r²SCAN run on H at an interstitial site in amorphous In-Al-Zn oxide (In:Al:Zn = 3:1:2 at. ratio) (remark: a learned potential made the glass; the activation energy is too high, to judge by measurements on In-Ga-Zn oxides) finished: sample-to-sample σ of the long-range Em referenced to the deepest site, q = +1 = 0.15 eV